DFT results

crystal, space group, method, remark, formation energy [eV per atom], lab value
NbRuZn, P63/mmc, LDA, -, 0.1, -
PtSeSO8, Cm, optB88-vdW, doubtful: it includes the strain energy of another functional's geometry, -0.8, -
potassium tetrabromomercurate (K2HgBr4), C2/m, r2SCAN+D3(BJ)-ATM, doubtful: it includes the strain energy of another functional's geometry, -1.5, K2HgBr4 (phase not stated): formation enthalpy = -963.6 kJ/mol
HfZr2Rh, P4/mmm, RPA@r2SCAN, -, -0.4, -
Mg2NBr, R-3m, r²SCAN, -, -1.2, -
CsHgZn3As3, Pmm2, PBEsol, -, -0.2, -
Al5NAs4, Imm2, PBEsol, -, -0.5, -
LaSc2Cu, P4mm, WC, -, 0.0, -
HfPtAg, I4mm, r²SCAN, -, -0.7, -
Tl2In3P3S3, Pm, PBEsol, -, -0.2, -
Hg2Cd2SeTe3, Fmm2, PBEsol, -, -0.3, -
Pt5PdGe2Si, Amm2, OFR2, -, -0.5, -